Simulation summary

At the SCAN+rVV10 level, Mo substituting for Sc (next to 5 As and 1 Te) in Sc4As3Te (Cmmm) (1 in 16) shows an average DOS within approximately ±0.4 eV of the Fermi level of 0.317 states/eV per atom. At the r2SCAN meta-GGA level, a neutral Ni vacancy (site 2 of 3) in Ca2Ni3P4 (P-4m2) (36-atom cell) shows an average DOS within approximately ±0.4 eV of the Fermi level of 0.477 states/eV per atom. At the rev-vdW-DF2 level, a neutral indium vacancy (V_In) in BaAuIn2Ge (barium gold indium germanide) (I4mm, #107) (25-atom simulation cell) shows an average DOS within approximately ±0.4 eV of the Fermi level of 0.359 states/eV per atom. At the DFT (PBEsol) level, Al substituting for Zn (5-fold site) in Sr2ScPt4Zn3 (C222) (1 in 9) (remark: doubtful: it relaxed to a cell whose proportions differ from the given one's by over 8%) shows an average DOS within approximately ±0.4 eV of the Fermi level of 0.431 states/eV per atom. At the SOGGA level, YSc2InN (yttrium scandium indium nitride) (P2/m, #10) shows an average DOS within approximately ±0.4 eV of the Fermi level of 0.480 states/eV per atom. According to DFT (PBEsol), Hf3Au5 (P4/mmm) has an average DOS within approximately ±0.4 eV of the Fermi level of 0.518 states/eV per atom. According to r2SCAN meta-GGA, Mo substituting for W in WRh3 (P63/mmc) (1 in 6) has an average DOS within approximately ±0.4 eV of the Fermi level of 0.704 states/eV per atom. At the HSE12 level, intermetallic YbAu4 (C2/m, #12) shows an average DOS within approximately ±0.4 eV of the Fermi level of 0.263 states/eV per atom. At the r2SCAN meta-GGA level, CoIrF6 (R-3) shows an average DOS within approximately ±0.4 eV of the Fermi level of 0.522 states/eV per atom, a spin polarization near the Fermi level of -75.50 % and a largest atomic spin magnetic moment of 2.826 μ_B. According to DFT (PBEsol), LuCo3B2 (P6/mmm) has an average DOS within approximately ±0.4 eV of the Fermi level of 0.638 states/eV per atom. At the HSE06+D3(BJ) level, TaTi2Sn2Se10 (tantalum titanium tin selenide) (P3m1, #156) shows an average DOS within approximately ±0.4 eV of the Fermi level of 0.196 states/eV per atom. According to DFT (PBEsol), As2SbSc4Se (P2/m, #10) has an average DOS within approximately ±0.4 eV of the Fermi level of 0.324 states/eV per atom. At the HSE06 hybrid DFT level, chlorine on the oxygen site (Cl_O) (4-fold site) in BaNb4O6 (barium niobium oxide) (Cmmm, #65) (1 out of 18) shows an average DOS within approximately ±0.4 eV of the Fermi level of 0.188 states/eV per atom. At the HSE06 hybrid DFT level, a neutral tungsten vacancy (V_W) in intermetallic NbWRuCo5 (Pmm2, #25) (32-atom simulation cell) shows an average DOS within approximately ±0.4 eV of the Fermi level of 0.463 states/eV per atom. According to DFT (PBEsol), intermetallic V12Al3Sn (Fm-3, #202) has an average DOS within approximately ±0.4 eV of the Fermi level of 1.393 states/eV per atom and a highest Γ-point phonon frequency of the simulation cell of 381.1 cm^-1. According to WC, mercury on the gold site (Hg_Au) (next to 2 Au, 3 In and 4 Sb) in Au4In3Sb (gold indium antimonide) (Pmm2, #25) (6.25% Hg substitution) has an average DOS within approximately ±0.4 eV of the Fermi level of 0.337 states/eV per atom. According to r2SCAN meta-GGA, a neutral native gallium interstitial (Ga_i) in intermetallic SrCa2Zn2Ga2 (R-3m, #166) (28-atom simulation cell) has an average DOS within approximately ±0.4 eV of the Fermi level of 0.354 states/eV per atom. According to r2SCAN+SOC, germanium on the aluminum site (Ge_Al) (5-fold site) in intermetallic CaPt4Al6 (P-6m2, #187) (1 out of 18) has an average DOS within approximately ±0.4 eV of the Fermi level of 0.341 states/eV per atom. According to r2SCAN meta-GGA, NpPt3 (P63/mmc) has an average DOS within approximately ±0.4 eV of the Fermi level of 0.561 states/eV per atom, a spin polarization near the Fermi level of 76.35 % and a largest atomic spin magnetic moment of 3.111 μ_B. At the r2SCAN+SOC level, indium on the aluminum site (In_Al) in intermetallic LaGaAl (P6_3/mmc, #194) (1 out of 8) shows an average DOS within approximately ±0.4 eV of the Fermi level of 0.534 states/eV per atom. According to HSE12s, Mn7FeAl8 (I4/mmm) (close pair) has an average DOS within approximately ±0.4 eV of the Fermi level of 0.282 states/eV per atom, a spin polarization near the Fermi level of -43.04 %, a net μ_spin per cell of 53.65 μ_B and a largest atomic spin magnetic moment of 3.877 μ_B. At the DFT (PBEsol) level, intermetallic ZrCuGa (Imm2, #44) shows an average DOS within approximately ±0.4 eV of the Fermi level of 0.642 states/eV per atom. According to DFT (PBEsol), zirconium on the hafnium site (Zr_Hf) in Hf2PdSi2 (hafnium palladium silicide) (P4/mbm, #127) (1 out of 12) has an average DOS within approximately ±0.4 eV of the Fermi level of 0.353 states/eV per atom. According to GAM, silver on the gold site (Ag_Au) (site 1 of 3) in intermetallic Ca3Au4 (R-3, #148) (1 out of 16) has an average DOS within approximately ±0.4 eV of the Fermi level of 0.434 states/eV per atom. According to r2SCAN+SOC, Ca2Pt7GaP3 (calcium platinum gallium phosphide) (F222, #22) has an average DOS within approximately ±0.4 eV of the Fermi level of 0.316 states/eV per atom. According to TM, Sc6FeCoAg4 (Amm2) has an average DOS within approximately ±0.4 eV of the Fermi level of 0.769 states/eV per atom. At the AM05 level, Sc2HfB6 (P6/mmm) shows an average DOS within approximately ±0.4 eV of the Fermi level of 0.248 states/eV per atom. According to r2SCAN meta-GGA, Mn substituting for Ru in SrRu2SiP (I4mm) (1 in 10) has an average DOS within approximately ±0.4 eV of the Fermi level of 0.414 states/eV per atom, a spin polarization near the Fermi level of -10.79 %, a net μ_spin per cell of 2.236 μ_B and a largest atomic spin magnetic moment of 2.593 μ_B. At the DFT (PBEsol) level, a neutral arsenic vacancy (V_As) in AsSc2Se (P4/mmm, #123) (32-atom simulation cell) shows an average DOS within approximately ±0.4 eV of the Fermi level of 0.443 states/eV per atom. At the r2SCAN+SOC level, a neutral bismuth vacancy (V_Bi) in Pd3Bi2S2 (palladium bismuth sulfide) (I2_13, #199) (28-atom simulation cell) shows an average DOS within approximately ±0.4 eV of the Fermi level of 0.338 states/eV per atom. At the HSE06 hybrid DFT level, AlC3Cr2Ti2 MAX phase shows an average DOS within approximately ±0.4 eV of the Fermi level of 0.176 states/eV per atom, a spin polarization near the Fermi level of -3.90 % and a largest atomic spin magnetic moment of 2.361 μ_B. At the r2SCAN meta-GGA level, a neutral Ir vacancy (site 1 of 3) in La2Ir4CuSi3 (P-4m2) (30-atom cell) shows an average DOS within approximately ±0.4 eV of the Fermi level of 0.528 states/eV per atom.